Computed values

| crystal | system | method | remark | result |
|---|---|---|---|---|
| TiCl4 on Al-terminated Al3Ti(110) | - | RPBE//rev-vdW-DF2 | the same calculation in rev-vdW-DF2 missed its lab check on binding energies | harmonic Gibbs free energy of adsorption at 10 Pa and 200 °C 0.27 eV; harmonic Gibbs free energy of adsorption at 10 Pa and 300 °C 0.54 eV; harmonic Gibbs free energy of adsorption at 10 Pa and 400 °C 0.80 eV |
| hydrogen-covered silicon (001) 2×1 surface | reaction Si2H6(g) + H* → SiH3* + SiH4(g) (exchange with a surface group; the two bonds swap partners) at a surface Ge atom next to Ge, surface cell area 2.36 nm² | RPBE//r²SCAN+rVV10 | not checked against measurements | ΔE‡ (from the adsorbed state) 2.11 eV; transition state energy with respect to the isolated reactants 2.50 eV; activation energy of the reverse reaction starting from the adsorbed products 2.55 eV; effective energy barrier including the desorption step (largest climb from any state to any later state) 2.50 eV |
| the reaction CH3CHOH* → CH3CHO* + H* on Ru(0001) | - | harmonic transition-state theory on RPBE//rev-vdW-DF2 | - | 200 °C forward rate constant, log10(k/s⁻¹) 7.3; 300 °C forward rate constant, log10(k/s⁻¹) 8.4; 400 °C forward rate constant, log10(k/s⁻¹) 9.1; log₁₀(k_−1/s⁻¹), reverse step, per site with θ = 1 for each reacting adsorbate, T = 300 °C 3.6 |
| molecule of O2 occupying an interstice in an amorphous oxide of In and Ga in the atomic ratio 1:2 | cavity-adjacent site, triplet η¹-O2 on In when q = 0, r(In–O) = 2.48 Å, terminal O not metal-coordinated | r2SCAN | a learned potential made the glass; not checked against measurements, and a related check on crystals missed; one site in one model | E_CBM - E(2-/0) 0.60 eV; E_CBM - E(1-/0) 0.63 eV; E_CBM - E(2-/1-) 0.57 eV |
| SiICH2CHCH2* → SiCH2CHCH2* + I* step on the Si-terminated RhSi(011) slab (MnP prototype, axes b < a < c) | - | rev-vdW-DF2 | this method missed its lab check | activation energy from the adsorbed reactant 0.30 eV |
| bare Mo(110) | pinacolborane adsorbed, 1.12 nm² cell, gas at 10 Pa | transition-state theory on optB88-vdW//r²SCAN+rVV10 | not checked against measurements | log10 of the fractional coverage of physisorbed or chemisorbed intact molecules in equilibrium with the gas at 250 °C, not counting reactions 0.0 |
| non-crystalline Ga-Zn oxide of metal composition Ga:Zn = 1:1 | Ga atom (neighbours O at 1.83, 1.88 and 1.90 Å; H at 1.61 Å; nearest metal Zn at 2.86 Å; 1.61 Å from the defect) at an O vacancy holding one H (charge 0; as H on metal; the missing O was bonded to 2 Ga and 2 Zn; nearest metals Ga at 1.8 Å, Ga at 1.8 Å, Zn at 2.3 Å, Zn at 2.3 Å and Zn at 3.5 Å) | LAK on r²SCAN geometries | not checked against measurements; a learned potential made the glass; the isotropic part lacks core polarization; this form is never the stable one in HSE06 | Fermi contact term of the ⁶⁹Ga nucleus -33.2 MHz; smallest-magnitude principal value of the ⁶⁹Ga hyperfine tensor -18.4 MHz; principal value of A(⁶⁹Ga) with the second-largest magnitude -40.4 MHz; ⁶⁹Ga HFC tensor principal value of greatest magnitude -40.9 MHz |
| reaction cyclo[CH(SiH3)CHCHCHCH]* → cyclo[CH(SiH2)CHCHCHCH]* + H* on Si-terminated hexagonal MoSi2(10-11) | - | optB88-vdW//rev-vdW-DF2 | the same calculation in rev-vdW-DF2 missed its lab check; the saddle is mainly another motion than the bond's breaking | activation energy from the adsorbed reactant 0.69 eV; E_TS relative to the gas-phase reactant -0.52 eV |
| solid Cu2(C14H25N2O)2 (C14H25N2O has SMILES COC(=NC1CCCCC1)[N-]C1CCCCC1) | crystal of discrete molecules packed in P21/c, 2 f.u. in the primitive cell | rev-vdW-DF2 | - | calculated density 1.420 g/cm^3; unit-cell length along the unique axis 11.192 Å; wavenumber of the lowest-lying optical phonon at the Brillouin zone center 32 cm^-1 |
| unsupported (101) nanosheet comprising 8 cationic layers of orthorhombic Pca21-HfO2 | P_s along c, 1 × (F⁻ adsorbed on the + face, F replacing O on the − face) per cell of area 36 Å² | r²SCAN+rVV10 | the same calculation in HSE06 missed its lab check; the k-mesh can miss a band edge | ionisation energy from the bulk band edge (polarisation's positive face) 7.08 eV; ionisation potential from the bulk valence band maximum at the negatively polarised face 7.69 eV |
| H-terminated Si(110) except at the reaction site | reaction BH3(g) → BH2* + H* (dissociative adsorption) at two bonded surface atoms (bare Si and bare Si), surface cell area 1.25 nm² | r²SCAN+rVV10 | - | ΔZPE of reaction (separated reactants → product) 0.07 eV |
| forward step Ni(CH3C(O)CHC(CH2)O)* → Ni* + CH3C(O)CHC(CH2)O* on the mixed Ni/Si-terminated NiSi(111) surface | - | rev-vdW-DF2 | this method missed its lab check | activation energy from the adsorbed reactant 0.76 eV |
| gas-phase ligand exchange Rh(acac)(cod) + Al(CH3)3 → Rh(CH3)(cod) + Al(acac)(CH3)2 | acac: acetylacetonate, cod: 1,5-cyclooctadiene | transition-state theory with Eckart tunneling on ωB97M-V//ωB97X-D3(BJ) | not checked against measurements; in ωB97M-V at 300 °C it's limited by collisions, so only an upper bound; one step's saddle wasn't found in DFT; overstated, as the saddle lies below the reactants | log10 of the fraction of collisions leading to reaction at 100 °C (high-pressure limit) 0.0; log10 of the fraction of collisions leading to reaction at 200 °C (high-pressure limit) 0.0; log10 of the fraction of collisions leading to reaction at 300 °C (high-pressure limit) -0.3; log10 of the fraction of collisions leading to reaction at 400 °C (high-pressure limit) -1.0 |
| adsorbed SiBr4 on clean CoSi2(111) with a Si–Co–Si triple layer as the outermost layer | coverage 0.91 × 10¹⁴ cm⁻², molecular state | vdW-DF2 | not checked against measurements; at best metastable, as a reacted form is lower in r2SCAN+rVV10 | adsorption energy, defined as E(adsorbate/surface) − E(surface) − E(free adsorbate) -0.46 eV |
| cubic Laves phase Al2Y | crystal structure from r2SCAN | r²SCAN with spin–orbit coupling | - | average carrier speed at the Fermi level 4.95 ×10⁵ m/s |
| aqueous cleavage of the Ge-S bond of Ge(OH)3-SGeH3 (a cluster model of sulfur-passivated germanium) by HF with H3O⁺ | 1 M pre-complexed etchant, +3 explicit H2O, associative route | PBE0-D3(BJ)/SMD//B3LYP-D4 | this method missed its lab check | ΔG_RC relative to isolated reactants (T = 25 °C) 11.7 kJ/mol; Gibbs free energy of the first intermediate (adduct) relative to the separated reactants at 25 °C 47.3 kJ/mol; Gibbs energy ΔG of transition state 2 (transfer of hydrogen) relative to the infinitely separated reactants at 25 °C 66.4 kJ/mol; Gibbs free energy of the second intermediate (adduct) relative to the separated reactants at 25 °C 57.1 kJ/mol; product-complex free energy at 25 °C, referenced to the free reactants 40.9 kJ/mol |
| diffusion of the Si vacancy along the coincidence interface of tetragonal MoSi2(110) with Ru(0001) | 7:19 interface supercell, azimuthal rotation 4.2°, misfit strain of 1.6% and 1.3% taken up by Ru | PBEsol | the same calculation in r2SCAN missed its lab check; an idealized interface | [-111] migration barrier 1.02 eV; migration barrier in the plane, perpendicular to [-111] 1.02 eV; lowest-direction migration energy relative to bulk 0.43 eV; migration barrier in the easiest direction minus the bulk's, plus the segregation energy -0.73 eV |
| unsupported (111) nanosheet comprising 8 cationic layers of orthorhombic Pca21-Hf0.5Zr0.5O2 | P ∥ c, alternating Hf/Zr planes, unpassivated | r²SCAN+rVV10 | not checked against measurements; the k-mesh can miss a band edge | electron affinity of the P+ face measured from the bulk E_C 1.20 eV; depth of the bulk conduction band minimum below the vacuum level of the negative polar face 4.31 eV |
| Mg-substituted wurtzite ZnO (66.7% cation-site substitution) | σ = 0, single SQS configuration, Mg32Zn16O48 | HSE06 | not checked against measurements | a 3.266 Å; c-axis lattice constant 5.129 Å |
| reaction IrH(PF3)4(g) + SiH4(g) → IrSi(s) + 4 PF3(g) + 5/2 H2(g) | - | optB88-vdW//rev-vdW-DF2 | this method missed its lab check, putting depositions too far uphill | ZPE-uncorrected reaction energy (electronic energies only) 0.59 eV; Δ_rG at 200 °C, p_i = 1 bar for every gas -2.83 eV; Δ_rG at 300 °C, p_i = 1 bar for every gas -3.47 eV; Δ_rG at 400 °C, p_i = 1 bar for every gas -4.11 eV |
| CH3C adspecies on the Si termination of tetragonal WSi2(112) | - | optB88-vdW//rev-vdW-DF2 | the same calculation in rev-vdW-DF2 missed its lab check | formation energy (reference species: CH4(g), H2(g)) 1.32 eV |
| methylated amorphous SiO2 with 2.8 Si-CH3/nm² and 1.4 OH/nm² (model of SiOCH) | reaction O-H* + MoOF4 → O-MoF4(OH)*, 10 Pa gas pressure, 1.45 nm² cell | transition-state theory on r²SCAN+rVV10 | this method missed its lab check on sticking probabilities; a higher saddle may lie on the way; an unconfirmed saddle; one patch of a glass that a learned potential made; the product can fall back, so it assumes a further step that takes 1 s; the slab may have a lower form; with estimated vibrations | log10 of the net rate per site in s⁻¹ at 150 °C, for this reaction in the absence of competing ones -9.1; log10 of the net rate per site in s⁻¹ at 250 °C, for this reaction in the absence of competing ones -10.0; log10 of the net rate per site in s⁻¹ at 350 °C, for this reaction in the absence of competing ones -10.6; log10 of the net rate per site in s⁻¹ at 450 °C, for this reaction in the absence of competing ones -11.0 |
| a-InGaZnO (In:Ga:Zn = 2:3:1) | In atom (bonded to 5 O at 2.05 to 2.36 Å), sample 1, generated by quenching, no defect introduced | HSE06 on r²SCAN geometries | such values missed their lab check, which had only other elements; a learned potential made the glass | nuclear quadrupole interaction constant C_Q(¹¹⁵In) -272 MHz |
| splitting of the silicon model compound Si(SiH3)(OH)2-SiH3 at the Si-Si bond by the F⁻ anion in water | 3 additional explicit water molecules, 1 M etchant, associative mechanism | DLPNO-CCSD(T)/CBS//B3LYP-D4 plus ωB97M-V/SMD solvation | this method missed its lab check; the change with temperature is unreliable | log10 of the reaction rate per bond in 1/s from the Eyring equation at 80 °C with 1 M etchant 3.7 |